{"formula": "GaN", "case": "interstitial N (Nᵢ), charge +1, spin 1, about Cs symmetry, nucleus: Ga with 4 N at 1.96 Å, 2.91 Å from the atom with the most spin", "xc": "HSE", "remark": "the isotropic part lacks core polarization", "gallium-69 contact hyperfine constant [MHz]": -8.88, "b(⁶⁹Ga) (axial hf term, A∥ = a + 2b) [MHz]": 0.66}
{"formula": "amorphous Al₂O₃ film on amorphous InGa₃Zn₂O₈", "case": "Ga atom (bonded to 5 O at 1.88 to 1.96 Å; 5.2 Å into the amorphous InGa3Zn2O8 from the interface) in a stack", "xc": "HSE06 ΔSCF", "remark": "atoms' shifts narrowly missed their lab check; one small model of the interface", "core-level shift (CLS) of Ga 2p from its mean binding energy at interior sites of the amorphous InGa₃Zn₂O₈ [eV]": -0.15}